Relaxed structures from a DFT study of SiH3 adsorbed on Si-terminated NiSi2(111) precovered with 15.6 Ni per nm²

They can include metastable forms and reference structures, such as a clean host or a free molecule. Learned potentials proposed many of the starting structures, and made any amorphous part.

A slab (H3Ni54Si73), relaxed in rev-vdW-DF2 with the first 54 atoms held:
130
Lattice="11.5344 0 0 -5.7672 9.9891 0 0 0 27.5" pbc="T T F"
Si 0 2.22 6
Si 3.845 2.22 6
Si 7.69 2.22 6
Si -1.922 5.55 6
Si 1.922 5.55 6
Si 5.767 5.55 6
Si -3.845 8.879 6
Si 0 8.879 6
Si 3.845 8.879 6
Ni 1.922 1.11 6.785
Ni 5.767 1.11 6.785
Ni 9.612 1.11 6.785
Ni 0 4.44 6.785
Ni 3.845 4.44 6.785
Ni 7.69 4.44 6.785
Ni -1.922 7.769 6.785
Ni 1.922 7.769 6.785
Ni 5.767 7.769 6.785
Si 0 0 7.57
Si 3.845 0 7.57
Si 7.69 0 7.57
Si -1.922 3.33 7.57
Si 1.922 3.33 7.57
Si 5.767 3.33 7.57
Si -3.845 6.659 7.57
Si 0 6.659 7.57
Si 3.845 6.659 7.57
Si 1.922 1.11 9.139
Si 5.767 1.11 9.139
Si 9.612 1.11 9.139
Si 0 4.44 9.139
Si 3.845 4.44 9.139
Si 7.69 4.44 9.139
Si -1.922 7.769 9.139
Si 1.922 7.769 9.139
Si 5.767 7.769 9.139
Ni 0 0 9.924
Ni 3.845 0 9.924
Ni 7.69 0 9.924
Ni -1.922 3.33 9.924
Ni 1.922 3.33 9.924
Ni 5.767 3.33 9.924
Ni -3.845 6.659 9.924
Ni 0 6.659 9.924
Ni 3.845 6.659 9.924
Si 0 2.22 10.709
Si 3.845 2.22 10.709
Si 7.69 2.22 10.709
Si -1.922 5.55 10.709
Si 1.922 5.55 10.709
Si 5.767 5.55 10.709
Si -3.845 8.879 10.709
Si 0 8.879 10.709
Si 3.845 8.879 10.709
Si -1.91 3.327 12.286
Si 1.936 3.322 12.291
Si 5.779 3.322 12.292
Si 0.009 6.65 12.286
Si 3.857 6.646 12.281
Si -3.829 6.65 12.286
Si -5.75 9.985 12.281
Si -1.91 9.982 12.292
Si 1.929 9.985 12.281
Ni 0.01 2.213 13.04
Ni 3.857 2.212 13.047
Ni 7.705 2.213 13.039
Ni -1.911 5.543 13.043
Ni 1.933 5.544 13.04
Ni 5.78 5.545 13.039
Ni -3.835 8.87 13.039
Ni 0.013 8.869 13.039
Ni 3.857 8.872 13.023
Si 1.931 1.1 13.931
Si 5.783 1.101 13.93
Si 9.624 1.113 13.929
Si 0.008 4.435 13.929
Si 3.857 4.437 13.931
Si 7.705 4.436 13.929
Si -1.911 7.758 13.929
Si 1.925 7.757 13.929
Si 5.788 7.757 13.93
Si 3.858 8.871 15.308
Si 0.008 2.226 15.389
Si 3.858 2.212 15.403
Si 7.708 2.227 15.389
Si -1.908 5.541 15.418
Si 1.92 5.54 15.389
Si 5.797 5.54 15.39
Si -3.822 8.858 15.39
Si 0.003 8.859 15.389
Ni 1.925 1.09 16.17
Ni 5.8 1.091 16.17
Ni 9.63 1.091 16.185
Ni 0.012 4.433 16.175
Ni 3.864 4.447 16.17
Ni 7.715 4.433 16.174
Ni -1.904 7.75 16.174
Ni 1.948 7.764 16.185
Ni 5.777 7.763 16.186
Ni 3.86 8.87 17.492
Ni -0.011 2.231 17.61
Ni 3.86 2.211 17.621
Ni 7.73 2.232 17.61
Ni 1.906 5.553 17.61
Ni 5.813 5.554 17.611
Ni -3.826 8.837 17.611
Ni 0.009 8.838 17.61
Ni -1.909 5.541 17.655
Si 0.042 0.006 17.93
Si 7.68 0.005 17.923
Si 3.861 6.619 17.93
Si 1.94 3.32 18.187
Si 5.781 3.32 18.185
Si -1.907 9.982 18.185
Si -1.907 3.31 18.261
Si -3.839 6.656 18.259
Si 0.025 6.656 18.261
Ni 1.919 1.091 18.711
Ni 5.802 1.09 18.712
Ni 0.022 4.427 18.748
Ni 7.695 4.426 18.748
Ni 3.859 4.452 18.711
Ni -1.908 7.771 18.748
Ni 9.625 1.021 18.825
Ni 2.006 7.802 18.825
Ni 5.711 7.801 18.827
Si 3.856 8.872 19.793
H 9.626 0.36 20.415
H 2.578 8.132 20.415
H 5.135 8.135 20.416

A slab (H3Ni54Si73), relaxed in rev-vdW-DF2 with the first 54 atoms held:
130
Lattice="11.5344 0 0 -5.7672 9.9891 0 0 0 27.5" pbc="T T F"
Si 0 2.22 6
Si 3.845 2.22 6
Si 7.69 2.22 6
Si -1.922 5.55 6
Si 1.922 5.55 6
Si 5.767 5.55 6
Si -3.845 8.879 6
Si 0 8.879 6
Si 3.845 8.879 6
Ni 1.922 1.11 6.785
Ni 5.767 1.11 6.785
Ni 9.612 1.11 6.785
Ni 0 4.44 6.785
Ni 3.845 4.44 6.785
Ni 7.69 4.44 6.785
Ni -1.922 7.769 6.785
Ni 1.922 7.769 6.785
Ni 5.767 7.769 6.785
Si 0 0 7.57
Si 3.845 0 7.57
Si 7.69 0 7.57
Si -1.922 3.33 7.57
Si 1.922 3.33 7.57
Si 5.767 3.33 7.57
Si -3.845 6.659 7.57
Si 0 6.659 7.57
Si 3.845 6.659 7.57
Si 1.922 1.11 9.139
Si 5.767 1.11 9.139
Si 9.612 1.11 9.139
Si 0 4.44 9.139
Si 3.845 4.44 9.139
Si 7.69 4.44 9.139
Si -1.922 7.769 9.139
Si 1.922 7.769 9.139
Si 5.767 7.769 9.139
Ni 0 0 9.924
Ni 3.845 0 9.924
Ni 7.69 0 9.924
Ni -1.922 3.33 9.924
Ni 1.922 3.33 9.924
Ni 5.767 3.33 9.924
Ni -3.845 6.659 9.924
Ni 0 6.659 9.924
Ni 3.845 6.659 9.924
Si 0 2.22 10.709
Si 3.845 2.22 10.709
Si 7.69 2.22 10.709
Si -1.922 5.55 10.709
Si 1.922 5.55 10.709
Si 5.767 5.55 10.709
Si -3.845 8.879 10.709
Si 0 8.879 10.709
Si 3.845 8.879 10.709
Si -1.908 3.322 12.284
Si 1.935 3.322 12.294
Si 5.777 3.323 12.284
Si -3.833 6.653 12.291
Si 0.014 6.65 12.284
Si 3.855 6.651 12.284
Si -5.755 9.985 12.284
Si -1.912 9.984 12.284
Si 1.934 9.982 12.286
Ni 0.005 2.208 13.045
Ni 3.866 2.208 13.044
Ni 7.702 2.217 13.034
Ni -1.899 5.536 13.037
Ni 5.767 5.537 13.038
Ni 1.935 5.551 13.045
Ni -3.834 8.886 13.038
Ni 0.009 8.87 13.034
Ni 3.86 8.87 13.036
Si 1.935 1.121 13.937
Si 5.785 1.1 13.934
Si 9.617 1.1 13.935
Si 0.027 4.424 13.936
Si 3.841 4.424 13.937
Si 7.7 4.454 13.908
Si -1.93 7.753 13.908
Si 1.933 7.77 13.935
Si 5.797 7.752 13.91
Si -0.01 2.199 15.406
Si 3.881 2.199 15.407
Si 7.699 2.28 15.358
Si -1.867 5.517 15.393
Si 5.737 5.517 15.395
Si 1.935 5.569 15.406
Si -0.047 8.842 15.358
Si 3.916 8.838 15.361
Si -3.832 8.921 15.396
Ni 7.707 4.495 16.15
Ni -1.961 7.726 16.15
Ni 5.826 1.077 16.187
Ni 9.586 1.077 16.188
Ni 1.939 1.155 16.184
Ni 0.063 4.403 16.183
Ni 3.814 4.403 16.184
Ni 5.841 7.727 16.151
Ni 1.938 7.809 16.188
Si 1.936 9.981 17.416
Ni -0.051 2.171 17.638
Ni 3.927 2.173 17.64
Ni 7.702 2.282 17.556
Ni -1.874 5.521 17.615
Ni 5.741 5.518 17.617
Ni 1.939 5.619 17.638
Ni -0.047 8.836 17.556
Ni 3.918 8.838 17.559
Ni -3.83 8.918 17.617
Si 1.939 3.32 18.016
Si -3.831 6.651 18.011
Si 5.786 3.304 18.298
Si 9.624 3.306 18.28
Si 0.026 6.66 18.28
Si 3.848 6.662 18.292
Si -1.889 9.986 18.298
Si 5.768 9.985 18.292
Ni 1.938 1.135 18.727
Ni 0.041 4.415 18.723
Ni 3.83 4.416 18.727
Ni 7.703 4.459 18.708
Ni -1.933 7.748 18.708
Ni 5.805 7.748 18.708
Ni 5.909 1.028 18.808
Ni 9.502 1.033 18.808
Ni 1.934 7.903 18.808
Si 1.942 9.978 19.844
H 6.403 0.742 20.406
H 9.012 0.745 20.409
H 1.942 8.472 20.409
